r2SCAN run on SnV₂O₆ in P3̄1m finished: bulk modulus B = 225 GPa
r2SCAN+rVV10 run on C₁₂H₁₂I₂N₂Zn in C2/c finished: me* = 14.00 m_0
r2SCAN+U run on LiFeW2O8 in C2/c finished: tungsten electric field gradient (Vzz) = 22.3 ×10²¹ V/m², EFG asymmetry parameter η at the W site = 0.26
r2SCAN+rVV10 run on BaY₂Se₄ in Cmcm finished: computed Eg (direct) = 1.61 eV
r2SCAN run on Nb₃W₂Mo₂ in R3̄m finished: L* (CIELAB colour) = 81, colour parameter a* = 2, yellowness (b*) = 0.00, C*ab = 2
r2SCAN run on NiRhIr in Imm2 finished: PDOS(EF) of nickel 3d orbitals per eV per atom of Ni = 1.19, PDOS(EF) of rhodium 4d orbitals per eV per atom of Rh = 1.14, PDOS(EF) of iridium 5d orbitals per eV per atom of Ir = 1.32
r2SCAN run on Pd₂Pt₅B₂ in P1̄ finished: (ρλ)_max (worst transport axis) = 11.6 ×10⁻¹⁶ Ω m²
r2SCAN run on Sr₂RhRuO₆ in C2/m finished: Curie–Weiss temperature = -56 K
r2SCAN+U run on In2WO4 in P-3m1 finished: O 2p orbital occupancy per atom = 4.8, band center ε_2p − E_VBM of occupied O states = -3.90 eV
r2SCAN run on Sr₂Zn₇Ga in P4̄m2 finished: nearest-neighbour Zn–Zn distance = 2.56 Å, NN Zn–Ga separation = 2.58 Å, NN Sr–Zn separation = 3.31 Å
r2SCAN run on SrCaAgGa in F4̄3m finished: real part of the dielectric constant at a wavelength of 633 nm = -0.70, optical dielectric constant (imaginary part, 633 nm) = 9.0
r2SCAN run on TiFe₄P₂ in P4₂/mnm finished: Im ε_inter at ħω = 3 eV = 16, Im ε_inter at ħω = 5 eV = 7.6
r2SCAN+U run on SrZnNi(PO4)2 in P-1 finished: ΔE to next VB (same spin) = 0.00 eV
r2SCAN shifted to the HSE06 gap run on tetragonal YNbO₄ in I4₁/a finished: direct absorption onset at α = 1 μm⁻¹ = 5.65 eV, computed absorption onset energy minus bandgap = 0.19 eV, direct absorption onset at α = 10 μm⁻¹ = 5.82 eV, direct absorption coefficient at 589 nm = 0.00 per μm, theoretical maximum power conversion efficiency of a 0.5 μm thick solar cell from direct absorption = 0.0 %
r2SCAN + spin-orbit coupling run on Rb₂KTlF₆ in C2/m finished: spin splitting of the valence band = 0.00 meV, valence-band spin-splitting constant = 0.00 eV Å, CB spin splitting = 0.00 meV, conduction-band spin-splitting coefficient α = 0.00 eV Å
r2SCAN+rVV10 shifted to the HSE06 gap run on Rb₃P₂Cl₉ in P3̄m1 finished: refractive index perpendicular to the c axis at 589 nm = 2.29, index of refraction along c at a wavelength of 589 nm = 2.27